Computed values

triclinic Cd₂B₅O₉I·H₂O (P1, #1), gap: HSE06, wavelength: 532, thickness: 500 | an independent-particle absorption spectrum (PBEsol, shifted to HSE06's gap) | Abbe number Vd 39.4
monoclinic ZrSn₂F₈ (C2, #5) | rev-vdW-DF2 | volume per atom 17 Å3/atom